DFT results

Within DFT-r2SCAN, a Vac_N⁰ center (next to 2 Nb and 4 W) in Nb2WCN2 [No. 38] (30-atom supercell) is found to have a near-Fermi-level density of states (DOS, window half-width ≈ 0.4 eV) of 0.292 states/eV per atom.
Te substituting for As (5-fold site) in WMoP2As2 [Cm] (8.33% Te) was studied in DFT (LDA), where its near-Fermi-level density of states (DOS, window half-width ≈ 0.4 eV) equals 0.266 states/eV per atom.
A neutral C interstitial in AlCu [R-3m] (32-atom cell) was studied in DFT-PBE, where its near-Fermi-level density of states (DOS, window half-width ≈ 0.4 eV) equals 0.320 states/eV per atom.
A N_i⁰ center in WC-type NbN (36-atom supercell) was studied in r2SCAN+rVV10, where its near-Fermi-level density of states (DOS, window half-width ≈ 0.4 eV) equals 0.158 states/eV per atom.
Within DFT-PBE, a Pb_Al center in Li3Al2 [No. 166] (1 in every 14 substituted) is found to have a near-Fermi-level density of states (DOS, window half-width ≈ 0.4 eV) of 0.186 states/eV per atom.
In substituting for Sn in SnGe4Si [P3m1] (1 in 4) was studied in DFT-PBE, where its near-Fermi-level density of states (DOS, window half-width ≈ 0.4 eV) equals 0.100 states/eV per atom.
ordered CrTa0.5Nb0.5Se4 [No. 6] was studied in MS2, where its near-Fermi-level density of states (DOS, window half-width ≈ 0.4 eV) equals 0.277 states/eV per atom, its degree of spin polarisation around EF equals 2.96 % and its maximum local spin moment equals 2.571 μ_B.
Within DFT-PBE, V3Co2NiSi3 [P3m1] is found to have a near-Fermi-level density of states (DOS, window half-width ≈ 0.4 eV) of 0.583 states/eV per atom, a degree of spin polarisation around EF of 11.45 % and a maximum local spin moment of 0.339 μ_B.
ordered Ge0.5Si2Sn0.5C2 [No. 156] was studied in DFT (LDA), where its near-Fermi-level density of states (DOS, window half-width ≈ 0.4 eV) equals 0.122 states/eV per atom.
Within DFT-r2SCAN, a neutral Pt vacancy in Ti2PtNiSi2 [Pmn21] (24-atom cell) is found to have a near-Fermi-level density of states (DOS, window half-width ≈ 0.4 eV) of 0.529 states/eV per atom.
Within DFT-PBEsol, a Zr_Nb⁰ center in HfZrNbS6 [No. 156] (36-atom supercell) is found to have a near-Fermi-level density of states (DOS, window half-width ≈ 0.4 eV) of 0.235 states/eV per atom.
Within DFT-PBE, P substituting for Te in a sheet of CuTe (25% P) (remark: doubtful) is found to have a near-Fermi-level density of states (DOS, window half-width ≈ 0.4 eV) of 0.380 states/eV per atom.
Li2AuP [No. 164] (at a (0001) biaxial strain of +1.2%, indices referred to the ordered structure's axes) was studied in PBE+D3(BJ), where its near-Fermi-level density of states (DOS, window half-width ≈ 0.4 eV) equals 0.076 states/eV per atom.
A neutral C vacancy (site 2 of 2) in Ta6C2N [P312] (27-atom cell) was studied in DFT-PBEsol, where its near-Fermi-level density of states (DOS, window half-width ≈ 0.4 eV) equals 0.374 states/eV per atom.
Within PBE+D3(BJ), a vanadium atom occupying a Ta lattice site in TaWS4 [No. 187] (1 in every 4 substituted) is found to have a near-Fermi-level density of states (DOS, window half-width ≈ 0.4 eV) of 0.312 states/eV per atom, a degree of spin polarisation around EF of -6.59 %, a total spin moment per cell of 1.539 μ_B and a maximum local spin moment of 0.840 μ_B.
Within revPBE+SOC, a Ti_Sn center in AgSnSe2 [No. 166] (with 25% titanium) is found to have a near-Fermi-level density of states (DOS, window half-width ≈ 0.4 eV) of 0.302 states/eV per atom.